Calculated properties

formula	space group	system	theory	remark	calculated electronic band gap [eV]
KLaTe₂	R3̄m	-	HSE06	-	2.21
Hf₆CCl₁₂	R3̄	-	HSE06	-	1.12
HgZnO₂	R3̄m	start: r²SCAN	GW (G0W0@r2SCAN)	-	2.25
BaSm₂PdO₅	P4/mbm	-	HSE06	4f levels left out	4.03